Task: estimate the DFT-HSE06 result for a sheet of VOCl (-1% biaxial strain in its plane) (remark: doubtful: this k-mesh is coarse for a metal).
Answer: CBM depth below vacuum 4.7 eV

Q: What does DFT-PBE give for rhombohedral perovskite lanthanum gallate (+1.5% strain along the [0001] axis, no transverse cell relaxation)?
A: The E_strain is 2.363 meV/atom and the uniaxial tensile stress (negative in compression) is 4.040 GPa.

Task: estimate the DFT-PBEsol result for SrCaF4 (R-3m, No. 166).
Answer: lattice parameter along the a axis 3.966 Å, lattice constant c 19.35 Å, ρ 3.849 g/cm^3 and average distance from each atom to its closest neighbor 2.378 Å

Q: What does GFN1-xTB (tight binding) give for Sn5Ge3 (Cm) (Cm order with 62% unlike pairs)?
A: The average volume per atom is 30 Å3/atom.

Q: What does DFT-PBEsol give for tantalum phosphide (TaP) (P63/mmc, No. 194)?
A: The density of states within about 0.2 eV of the Fermi energy is 0.345 states/eV per atom and the mean carrier speed at the Fermi energy is 3.702 10⁵ m/s.

Q: What does PET-OMAD-S (machine-learned potential) give for In2GaN3 (P3m1, No. 156)?
A: The arithmetic mean of the Voigt and Reuss shear moduli is 59.20 GPa, the Young's modulus (Voigt–Reuss–Hill average) is 155.9 GPa, the c11 is 230.9 GPa, the c12 is 97.77 GPa, the c13 is 85.11 GPa and the c33 is 279.8 GPa.

Q: What does DFT (LDA) give for Cu2InGaO4 (P2/m, No. 10) (uniaxial strain ∥ [100]: -1%)?
A: The average volume per atom is 12 Å3/atom.

Q: What does DFT-r2SCAN give for SiGe5N8 (Pm, No. 6) ((001) plane strained biaxially by +1.6%, remaining dimensions unchanged)?
A: The electron effective mass is 0.27 m0.

Q: What does DFT (LDA) give for tin monoxide (SnO) (P63mc, No. 186)?
A: The ΔE_f is -1.1 eV per atom.
Measurements on SnO (P4/nmm) find a formation enthalpy of -285.8 kJ/mol, or -1.481 eV/atom (298 K).

Task: estimate the PBE+U result for Rb2Ni3HfF12 (R-3m, No. 166).
Answer: average volume per atom 17 Å3/atom

Q: What does SevenNet-l3i5 (machine-learned potential) give for Ga5Al3N8 (Cm) (+1.5% uniaxial strain along [001], other dimensions held)?
A: The E_strain is 2.506 meV/atom and the uniaxial tensile stress (negative in compression) is 4.705 GPa.

Q: What does DFT (LDA) give for tetragonal CsO2 (I4/mmm)?
A: The lowest q = 0 optical phonon frequency ν_opt (minus sign if imaginary) is 154.7 cm^-1.

Task: estimate the DFT-PBE result for MgHgSeTe (Pmm2).
Answer: ρ 5.586 g/cm^3, average distance from each atom to its closest neighbor 2.700 Å, lattice parameter along the a axis 4.520 Å, unit-cell parameter b 4.526 Å, lattice constant c 6.269 Å and average Mg-site bond length (4 nearest neighbors) 2.712 Å

Q: What does DFT-PBE give for CaCN2 (R-3m)?
A: The hole effective mass (harmonic mean over directions) is 0.874 m0.

Task: estimate the DFT-PBEsol result for LiVO2 (R-3m, No. 166) (-3% strain along the [0001] axis, no transverse cell relaxation) (remark: without LO-TO splitting).
Answer: highest-frequency Γ mode without LO–TO splitting 629 cm^-1

Q: What does DFT-PBEsol give for BeZnSe2 (P3m1, No. 156)?
A: The ρ is 4.911 g/cm^3, the average distance from each atom to its closest neighbor is 2.284 Å, the lattice parameter along the a axis is 3.797 Å, the lattice constant c is 6.290 Å and the average Se-site bond length (4 nearest neighbors) is 2.340 Å.